A neutral missing Mg atom (site 5 of 5) in Mg15Mn [P-6m2, No. 187] (in the magnesium-rich limit, using a cell of 48 atoms) was studied in rMS-RPBEl (remark: doubtful: it includes the strain energy of another functional's geometry), where its ΔEf equals 0.89 eV. A neutral Si vacancy (site 2 of 3) in NbTi3Si3Ge [Pm] (32-atom cell, from the pure elements) was studied in HSE06 hybrid DFT (remark: doubtful: it includes the strain energy of another functional's geometry), where its ΔEf equals 2.33 eV. A neutral native Te interstitial in HgZn4S3Te2 [Cm, No. 8] (30-atom host supercell, chemical potentials taken from the elemental phases) was studied in HSE06 hybrid DFT (remark: doubtful: it includes the strain energy of another functional's geometry), where its ΔEf equals 3.14 eV. A neutral missing Sn atom in SnSi3 [Cm, No. 8] (in the tin-rich limit, using a cell of 40 atoms) was studied in PET-OMat-S (machine-learned potential), where its ΔEf equals 1.97 eV. Within AM05, a neutral missing Tl atom in Tl2SeBr6 [I4/m, No. 87] (36-atom host supercell, chemical potentials taken from the elemental phases) (remark: doubtful: it includes the strain energy of another functional's geometry) is found to have a ΔEf of 2.49 eV. Within PET-OMat-S (machine-learned potential), a neutral Al vacancy in HfAuAl [P63/mmc] (36-atom cell, from the pure elements) (remark: doubtful: the cell's symmetry or starting geometry may have kept it from a lower structure) is found to have a ΔEf of 1.79 eV. Within MACE-MPA-0 (machine-learned potential), a neutral native Sr interstitial in SrMg2Sn2 [P4/nmm, No. 129] (30-atom host supercell, chemical potentials taken from the elemental phases) is found to have a ΔEf of 1.82 eV. Within r2SCAN meta-GGA, a neutral Cu-on-Ru antisite defect in RuNi6Cu [P4/mmm, No. 123] (32-atom host supercell, chemical potentials taken from the elemental phases) (remark: doubtful: it includes the strain energy of another functional's geometry) is found to have a ΔEf of -0.27 eV. Within GGA-PBEsol, a neutral missing Ti atom (site 2 of 2) in YTi3Pd12 [P4/mmm, No. 123] (32-atom host supercell, chemical potentials taken from the elemental phases) is found to have a ΔEf of 4.24 eV. A neutral Sb-on-Al antisite in In3AlAs2Sb2 [Amm2] (32-atom cell, from the pure elements) was studied in r2SCAN+D3(BJ)-ATM, where its ΔEf equals 1.60 eV. Within r2SCAN meta-GGA, a neutral missing N atom (next to 1 Al) in In4Al2N5As [Cm, No. 8] (36-atom host supercell, chemical potentials taken from the elemental phases) is found to have a ΔEf of 2.55 eV. A neutral missing Mo atom in MoPt3Ni3 [P6_3/m, No. 176] (28-atom host supercell, chemical potentials taken from the elemental phases) was studied in r2SCAN meta-GGA, where its ΔEf equals 2.22 eV. Within GGA-PBEsol, a neutral H interstitial defect in Ga5AlP3As3 [P3m1, No. 156] (36-atom host supercell, chemical potentials taken from the elemental phases) is found to have a ΔEf of 1.83 eV. Within r2SCAN+rVV10, a neutral Pt-on-Cu antisite defect (site 1 of 3) in Pt5Cu3 [P1, No. 1] (in the copper-rich limit, using a cell of 24 atoms) is found to have a ΔEf of 0.50 eV. A neutral missing Sb atom (site 2 of 7) in In5Al3PSb7 [Pm, No. 6] (32-atom host supercell, chemical potentials taken from the elemental phases) was studied in HSE06 hybrid DFT (remark: doubtful: it includes the strain energy of another functional's geometry), where its ΔEf equals 2.99 eV. Within GGA-PBEsol, a neutral vanadium-on-Co antisite defect (4-fold site) in Co4NiVS8 [R3m, No. 160] (28-atom host supercell, chemical potentials taken from the elemental phases) is found to have a ΔEf of -0.25 eV. Within optB88-vdW, a neutral missing Al atom (13-fold site) in Ir3PtAl4 [P4/mmm, No. 123] (32-atom host supercell, chemical potentials taken from the elemental phases) (remark: doubtful: it includes the strain energy of another functional's geometry) is found to have a ΔEf of 1.84 eV. Within HSE06 hybrid DFT, a neutral missing F atom in KBrF4 [I4/mcm, No. 140] (24-atom host supercell, chemical potentials taken from the elemental phases) (remark: doubtful: it includes the strain energy of another functional's geometry) is found to have a ΔEf of 2.38 eV. Within r2SCAN+D3(BJ), a neutral Se interstitial in Sn2Pt3S2Se8 [P3m1] (45-atom cell, from the pure elements) is found to have a ΔEf of 1.58 eV. A neutral native O interstitial in ZnB2CrO6 [R-3, No. 148] (40-atom host supercell, chemical potentials taken from the elemental phases) was studied in r2SCAN+rVV10 (remark: doubtful: it includes the strain energy of another functional's geometry), where its ΔEf equals 2.80 eV. A neutral Zr-on-Pd antisite defect in ZrPd2 [I4/mmm, No. 139] (in the zirconium-rich limit, using a cell of 27 atoms) was studied in GGA-PBEsol, where its ΔEf equals 0.31 eV. Within r2SCAN meta-GGA, a neutral Ti-on-Ta antisite defect in Ti2TaAg3Al6 [I4mm, No. 107] (48-atom host supercell, chemical potentials taken from the elemental phases) is found to have a ΔEf of -0.32 eV. Within optPBE-vdW, a neutral Li interstitial defect in Na2CS3 [C2/c, No. 15] (36-atom host supercell, chemical potentials taken from the elemental phases) (remark: doubtful: it includes the strain energy of another functional's geometry) is found to have a ΔEf of -0.62 eV. Within r2SCAN meta-GGA, a neutral missing O atom in Ba2ZrRuO6 [Fm-3m, No. 225] (30-atom host supercell, chemical potentials taken from the elemental phases) is found to have a ΔEf of 4.67 eV.